With harmonic transition-state theory on optB88-vdW//rev-vdW-DF2, we obtain for the decomposition of surface-bound CH3C(O)CHC(CH2)O to surface-bound CH2C(O)CHC(CH2)O and hydrogen adatom on Pt(111) (remark: the same calculation in rev-vdW-DF2 missed its lab check on barriers) a log10 of the forward rate coefficient in s⁻¹ at 200 °C of 3.7, a log10 of the forward rate coefficient in s⁻¹ at 300 °C of 5.2, a log10 of the forward rate coefficient in s⁻¹ at 400 °C of 6.2 and a log10 k_b (s⁻¹ per site, unit coverages) at 300 °C of 5.3.

Calculations on the reaction SiN* → N* + Si* on Si-terminated TaSi2(10-12) with harmonic transition-state theory on rev-vdW-DF2 (remark: this method missed its lab check on barriers) yield a log10 of the forward rate coefficient in s⁻¹ at 200 °C of 1.7, a log10 of the forward rate coefficient in s⁻¹ at 300 °C of 3.6 and a log10 of the forward rate coefficient in s⁻¹ at 400 °C of 5.0.